Computed values

RbLaZr2O6 (P4/mmm) | SevenNet-l3i5 (machine-learned potential) | average volume per atom 14.7 A^3/atom